Simulation summary

| Formula | Space group | Case | Theory | Remark | Result |
|---|---|---|---|---|---|
| Al3Mn6MgAs3 | P-6m2, no. 187 | - | PET-OMat-S (machine-learned potential) | - | elastic constant C44 54.75 GPa; highest zone-center phonon frequency of the computed cell 393.4 cm-1; Poisson's ratio (Voigt–Reuss–Hill average) 0.227; polycrystalline longitudinal sound velocity 5.851 km s⁻¹; aggregate shear-wave velocity VS 3.476 km s⁻¹; Debye temperature from elastic wave velocities 471.3 K |
| Sn2SSe2Te | P3m1, no. 156 | neutral Te vacancy defect, 24-atom cell, from the pure elements | revPBE+D3(BJ) | doubtful: it includes the strain energy of another functional's geometry | defect formation enthalpy ΔHf 1.0 eV |